First-principles data

| Formula | Space group | Functional | Result | measured |
|---|---|---|---|---|
| orthorhombic CaHfO$_3$ | Cmcm | r²SCAN | formation enthalpy -3.59 eV/atom | CaHfO3 (Pnma): formation enthalpy = -433 kcal/mol (298 K) |
| cubic BaSi$_2$S$_5$ | Fd$\bar{3}$m | r²SCAN | r2SCAN electronic dielectric constant 4.29 | - |